According to rev-vdW-DF2, monoclinic Se1 Sn2 Te1 (Cm) (uniaxial [100] strain of +1%, laterally clamped) (remark: doubtful: the gap is so narrow that the bands may be inverted) has an electron effective mass of 0.18 m_e. According to HSE06+D3(BJ), monoclinic C12H16HgN2S8 (C2/m) has an electron effective mass of 1.43 m_e. At the HSEsol level, GeH3Br (Cmc21) shows an electron effective mass of 0.52 m_e. At the DFT (PBEsol) level, orthorhombic Cs1 K1 S1 (Pnma) (in the RbKS lattice) shows an electron effective mass of 0.29 m_e. At the rVV10 level, monoclinic C3H5ClN2Se (P21/c) shows an electron effective mass of 2.73 m_e. According to rVV10, monoclinic C3H8ClNO4 (P21/c) (external pressure of 4 GPa) has an electron effective mass of 1.70 m_e. According to GLLB-SC, LiZnCdGaSe4 (I-4) (+2.25% biaxial strain in the (110) plane, other dimensions held) has an electron effective mass of 0.17 m_e. According to optB88-vdW, hexagonal cadmium(II) selenide (-1.2% strain applied along the [1-100] axis) has an electron effective mass of 0.05 m_e. Experimentally, unstrained CdSe (P63mc) has an electron mass of 0.13 m_e (mean value). At the DFT (PBEsol) level, ZnAlInS2Te2 (C2) shows an electron effective mass of 0.23 m_e. At the DFT-LDA level, rhombohedral carbon dioxide (R-3c) (external pressure of 1 GPa) shows an electron effective mass of 2.10 m_e. According to MS1, orthorhombic O6 Pb2 Sn1 Zr1 (Pmm2) has an electron effective mass of 0.35 m_e. At the HSE06 hybrid DFT level, MgW5Se8 (F-43m) shows an electron effective mass of 0.48 m_e. At the rVV10 level, monoclinic Br8 C5 F4 N2 O1 (C2/c) (remark: doubtful: two programs disagree under rVV10) shows an electron effective mass of 1.43 m_e. At the r2SCAN meta-GGA level, Rb2TeCl4Br2 (I4/mmm) (on the lattice of Cs2TeCl4Br2) shows an electron effective mass of 0.59 m_e. According to r2SCAN meta-GGA, trigonal Ba2 O9 Sr1 Ti1 Zr2 (P-3m1) has an electron effective mass of 0.68 m_e. According to r2SCAN meta-GGA, triclinic Al1 Ca1 Ga1 Se3 Te1 (P1) (remark: doubtful) has an electron effective mass of 0.35 m_e. According to DFT (PBEsol), cubic Ba1 O6 Sr1 Ti1 Zr1 (F-43m) (uniaxial [001] strain of +4.5%, laterally clamped) has an electron effective mass of 0.62 m_e. At the r2SCAN meta-GGA level, orthorhombic copper aluminium ditelluride (Ama2) (remark: doubtful: the gap is so narrow that the bands may be inverted) shows an electron effective mass of 0.18 m_e. According to HSE06 hybrid DFT, tetragonal Ba1 Mg2 P2 (I4/mmm) has an electron effective mass of 0.30 m_e. At the DFT (PBEsol) level, trigonal Hg1 Se7 Te1 Zn7 (P3m1) (-2% strain applied along the [0001] axis) shows an electron effective mass of 0.07 m_e. According to HISS+SOC, monoclinic F3 Kr1 (P21/c) (remark: doubtful) has an electron effective mass of 5.17 m_e. According to DFT (PBEsol), trigonal AGS (P3m1) (+3% strain applied along the [11-20] axis) (remark: doubtful: the cells may differ in a second way, such as a distortion that only some of them made, so their differences needn't come from the stated change) has an electron effective mass of 0.32 m_e. At the DFT (PBEsol) level, monoclinic F2 O9 Pb2 Ti4 (C2/m) (-1% (010) biaxial strain) shows an electron effective mass of 1.68 m_e. According to r2SCAN meta-GGA, triclinic Al2 Se2 Te1 (P1) has an electron effective mass of 0.40 m_e.